Computed values

At the r²SCAN+rVV10 level, a Hf atom (bonded to 3 N and 5 C, and to 2 O of the surface) of intact adsorbed HfCp(NMe2)3 on Mo(110), with half a layer of O in threefold hollows (2×1) (coverage 0.89 per nm²) (remark: at best metastable, as a reacted form is lower) shows a d$_{min}$(Hf–N) of 2.09 Å, a distance from Hf to its farthest bonded N neighbor of 2.33 Å, a d$_{min}$(Hf–C) of 2.55 Å, a distance from Hf to its farthest bonded C neighbor of 2.60 Å, a shortest Hf–O_surf bond distance of 2.23 Å and a d$_{max}$(Hf–O_surf) of 2.43 Å.
According to r²SCAN+rVV10, a Hf atom (in C4H14HfN3; bonded to 3 N, and to 2 O of the surface) of the adsorbed product of the step O-Hf(C5H5)(NMe2)2* + NH3 → O-Hf(NH2)(NMe2)2* + CpH (earlier: HfCp(NMe2)3 binds at O-H and loses NMe2 as HNMe2) on (101) surface of α-cristobalite SiO$_{2}$ with a single-silanol density of 4.9 nm⁻² (θ = 0.61 nm⁻²) (remark: the product may have lower forms) has a d$_{min}$(Hf–N) of 2.02 Å, a distance from Hf to its farthest bonded N neighbor of 2.10 Å, a shortest Hf–O_surf bond distance of 1.98 Å, a d$_{max}$(Hf–O_surf) of 2.54 Å and a z coordinate relative to the highest non-hydrogen atom of the slab without adsorbate of 1.4 Å.
According to r²SCAN+rVV10, a Hf atom (bonded to 4 N, and to 2 Ir of the surface) of intact adsorbed Hf(NMe2)4 on Ir(111) (clean surface) (θ = 0.98 nm⁻²) has a d$_{min}$(Hf–N) of 2.05 Å, a distance from Hf to its farthest bonded N neighbor of 2.34 Å, a d(Hf–Ir_surf) of 2.85 Å and a z coordinate relative to the highest non-hydrogen atom of the slab without adsorbate of 2.5 Å.